substitutional Cl on the Se site in freestanding GaSe monolayer / rev-vdW-DF2 / favored charge state with the Fermi energy at the gap centre: 1 e
amorphous In-Ga-Zn oxide (In:Ga:Zn = 2:1:3), O atom (bonded to 1 In and 3 Zn at 1.97 to 2.14 Å), defect-free, quenched sample 2 / r²SCAN with semicore states (remark: such values missed their lab check; a learned potential made the glass; the sign means little, as η is near 1) / ¹⁷O quadrupolar coupling constant C_Q: 2.69 MHz
bond scission of adsorbed Co(CH2CHCH2)(CO) that gives Co(CH2CHCH2)* and CO* on the Si-terminated (111) surface of CoSi2 / harmonic transition-state theory on optB88-vdW//rev-vdW-DF2 (remark: the same calculation in rev-vdW-DF2 missed its lab check on barriers) / log10 kf(200 °C) in s⁻¹: 8.5 / log10 kf(300 °C) in s⁻¹: 9.3 / log10 kf(400 °C) in s⁻¹: 9.8 / log10 of the reverse rate constant in s⁻¹ at 300 °C, per site at unit coverages: 5.4
gaseous Ti(OiPr)4⁻, doublet, anion of: tetraisopropoxotitanium (TTIP) / ωB97X-D3(BJ) / zero-point energy: 10.655 eV
BeO [P63mc, no. 186], γ-line for a rigid shift of 1/3[-12-10] on the (10-10) plane, between atomic planes 1.54 Å apart, under 2% tensile biaxial strain in the plane / LDA on r²SCAN geometries (remark: not checked against measurements) / unstable SFE with out-of-plane relaxation only: 2818 mJ/m²
methylated amorphous SiO2 as a model for SiOCH, with 2.8 Si–CH3 nm⁻² and 1.4 OH nm⁻², reaction O-H* + B2H6 → O-BH2* + BH3* + H2 (with further changes of bonds), 1.45 nm² cell, gas at 10 Pa / transition-state theory on ωB97M-V//r²SCAN+rVV10 (remark: r2SCAN+rVV10 missed its lab check on sticking probabilities; one patch of a glass that a learned potential made; other bonds change too; the slab may have a lower form) / log10 of the net turnover frequency in s⁻¹ at 150 °C, neglecting competing reactions: -7.8 / log10 of the net turnover frequency in s⁻¹ at 250 °C, neglecting competing reactions: -6.1 / log10 of the net turnover frequency in s⁻¹ at 350 °C, neglecting competing reactions: -4.9 / log10 of the net turnover frequency in s⁻¹ at 450 °C, neglecting competing reactions: -4.0
Si2N2O [Cmc21], O on N's site next to interstitial H, charge -1, spin 1/2, about C1 symmetry, nucleus: Si with 1 O at 1.76 Å, 3 N at 1.77 to 1.82 Å and 1 Si at 2.48 Å, with the most spin / PBEsol on HSE06 geometries (remark: this charge is never the stable one; the isotropic part lacks core polarization) / A_iso(²⁹Si): -460 MHz / anisotropic ²⁹Si hyperfine constant b (A∥ = a + 2b): -25.6 MHz
ScRh3Si7 [R-3c], r2SCAN structure / LAK / vF (Fermi-surface average): 4.07 ×10⁵ m/s
amorphous In-Ga oxide (In:Ga = 3:1), O vacancy (charge +1; the missing O was bonded to 3 In and 1 Ga; nearest metals Ga at 1.9 Å, In at 2.1 Å, In at 2.4 Å, In at 2.5 Å and In at 3.7 Å) / LAK on r²SCAN geometries (remark: not checked against measurements; a learned potential made the glass; this form is never the stable one in HSE06) / square root of the second central moment of the full EPR spectrum due to In, Ga and H hyperfine interactions: 56.6 mT / standard deviation of the full EPR spectrum due to In, Ga and H hyperfine splittings excluding the largest-contributing nucleus: 39.0 mT / participation ratio P of the spin distribution (~180-atom cell, whole cell = 1): 0.054
InGaZnO4 in a low-density amorphous state at 5.24 g/cm³, In atom (bonded to 5 O; 3.81 Å from the defect) at an O vacancy holding one H (charge +1; as H on metal; the missing O was bonded to 2 Ga and 1 Zn; nearest metals Ga at 1.7 Å, Zn at 1.8 Å, Ga at 2.8 Å, Zn at 3.4 Å and Ga at 3.7 Å) / LAK on r²SCAN geometries (remark: such values missed their lab check, which had only other elements; a learned potential made the glass; the structure isn't a minimum in HSE06; includes a lasting rearrangement of the glass) / ¹¹⁵In C_Q: 153 MHz
gas-phase reaction InH2(NHtBu) → InH + tBuNH2 / PBE0-D3(BJ) (remark: not checked against measurements) / enthalpy change of the reaction at 298 K: 22.5 kJ mol⁻¹ / ΔrS(298 K, 1 bar): 138 J/(mol K)
initially bare NiAl(110), after adsorbing 17.3 H per nm², 0.92 nm² cell / r²SCAN+rVV10 (remark: this method missed its lab check on level shifts) / E_vac − EF: 4.51 eV / Φ(modified) − Φ(unmodified): -0.37 eV
an isolated pair of neutral Na and Ca atoms, lowest electronic state found, spin-unrestricted / scalar-relativistic ωB97M-V (remark: unlike r2SCAN's) / net unpaired electron count at an internuclear distance of 0.45 Å: 3 / net unpaired electron count at an internuclear distance of 0.7 Å: 1
ZnF2(110), reaction Zn* + F* + SiCl4(g) → ZnCl* + SiFCl3(g) at a top Zn atom (originally bonded to 5 F), 1.65 nm² cell / RPBE//r²SCAN+rVV10 (remark: not checked against measurements) / reaction energy of ligand uptake: -0.55 eV
gas-phase reaction BH2(OSiMe3) → BH2 + OSiMe3 / CCSD(T)//PBE0-D3(BJ) (remark: not checked against measurements) / DH_298 (bond dissociation enthalpy): 638.2 kJ mol⁻¹
GaAs(110), with one OH on each top Ga and one H on each top As, etch step *Ga + *AsH + HF(g) + HF(g) → *Ga-F + *AsH-H + HF(g) (HF splitting its H-F bond over Ga and AsH, with a second HF as the proton's relay), 1.35 nm² cell / RPBE//r²SCAN+rVV10 (remark: not checked against measurements; the surface is metastable, as it has a lower form) / activation energy from the adsorbed state: 2.35 eV / ETS − E_separated reactants: 1.30 eV / reverse reaction barrier with an intermediate as the initial state: 0.64 eV
rutile SnO2, As replacing O / r2SCAN (remark: a lower state may be missing) / number of unpaired electrons (q = +1): 0.0 / number of unpaired electrons (q = 0): 1 / local magnetic moment on the As atom in charge state 0, within its PAW sphere: 0.38 μ_B
the reaction Si3H8* → SiH3SiH2SiH2* + H* on Co/Si-terminated CoSi(100) / RPBE//rev-vdW-DF2 (remark: an adsorbate has partly split; it probably has a faster way to split; no saddle was found on the path) / barrier along the proposed path, relative to the adsorbed reactant: 0.21 eV
gas-phase dissociative electron attachment e⁻ + AsEt3 → AsEt2 + C2H5⁻ / ωB97M-V//ωB97X-D3(BJ) (remark: not checked against measurements) / thermodynamic energy threshold E_thr at 0 K: 2.87 eV
amorphous multicomponent oxide with In, Ga and Zn cations in a mole ratio of 1:1:2, O atom (bonded to 2 In and 2 Zn; 3.07 Å from the defect) at an O vacancy (charge +2; the missing O was bonded to 1 In and 3 Zn; nearest metals In at 2.1 Å, Zn at 2.3 Å, Zn at 2.5 Å, Zn at 2.8 Å and Ga at 3.4 Å) / r2SCAN (remark: such values missed their lab check; a learned potential made the glass) / ¹⁷O quadrupolar coupling constant C_Q: -2.79 MHz / electric-field-gradient (EFG) asymmetry η: 0.79
surface-hydroxylated m-HfO2(-111) (2.3 OH_t and 2.3 OH_br per nm²), intact adsorbed BF3, coverage 0.76 per nm² / r²SCAN on r²SCAN+rVV10 geometries / adsorption-induced vacuum level shift ΔE_vac (relative to the surface without adsorbate): 0.45 eV
clean TiN(100) surface, reaction Ru(dmbd)(CO)3 → Ru(dmbd)(CO)2* + CO* (Ru(dmbd)(CO)3 = tricarbonyl(2,3-dimethylbutadiene)ruthenium) at a full inhibitor layer of pyridine (bound by pyridine → C5H4N* + ½ H2; 4.5 per nm²), less one molecule per cell,, 1.78 nm² cell / r²SCAN+rVV10 / Bader partial charge on the reacting Ti atom in the transition-state structure: 1.95 e / Bader partial charge on the reacting Ru atom in the transition-state structure: 0.80 e / Bader partial charge on the reacting C atom in the transition-state structure: 1.18 e
gaseous Pt(CO)2(NCMe), name: (acetonitrile)dicarbonylplatinum / B2GP-PLYP-D3(BJ)//ωB97X-D3(BJ) (remark: not checked against measurements) / vertical ionization potential: 8.34 eV / IE_ad: 7.41 eV / adiabatic EA with the anion optimized to a complex of weakly interacting fragments: 0.91 eV / VDE of the anionic complex of weakly interacting fragments: 1.35 eV
the gas-phase dissociative electron attachment e⁻ + TaCl(NMe2) → Ta(NMe2)⁻ + Cl / ωB97M-V//ωB97X-D3(BJ) (remark: not checked against measurements; a ground state's spin is unsure; spin-contaminated) / thermodynamic energy threshold E_thr at 0 K: 4.90 eV